Simulation summary

| compound | symmetry | theory | remark | result |
|---|---|---|---|---|
| Sn2IrO6 (tin iridium oxide) | Pmn21, orthorhombic | r2SCAN+rVV10 | - | volume 11.5 Å³/atom |
| Sr5CoP4 (strontium cobalt phosphide) | P21/m, monoclinic | r2SCAN meta-GGA | - | density 3.73 g/cm³; energy above competing phases 104 meV/atom; cohesive energy 3.78 eV/atom |
| IrN2O7 | P21, monoclinic | r2SCAN+rVV10 | the magnetic order is undecided | net moment 0.01 μB/atom |
| Ni5GeO4(BO3)2 | Pnma, orthorhombic | r2SCAN+U | - | net moment 0.00 μB/atom |
| SrCaNd2Co4 | Pmm2 | r2SCAN meta-GGA | 4f moments left out; the magnetic order is undecided | largest atomic moment 1.88 μB; magnetisation 0.39 T; size of the spin polarisation at Fermi level 17 %; lead of parallel spins over the best other order 0.0 meV per magnetic atom |
| Nb2Mn4Si5 (niobium manganese silicide) | Ibam, orthorhombic | r2SCAN meta-GGA | - | largest atomic moment 2.62 μB; magnetisation 0.00 T; size of the spin polarisation at Fermi level 0.00 %; lead of parallel spins over the best other order -48 meV per magnetic atom |
| CuNbO4 (copper niobium oxide) | P-1, triclinic | r2SCAN meta-GGA | - | density 5.40 g/cm³; energy above competing phases 99 meV/atom; cohesive energy 5.46 eV/atom |
| Al4TaNb3O16 (aluminum tantalum niobium oxide) | Pm, monoclinic | r2SCAN meta-GGA | - | bulk modulus 195 GPa |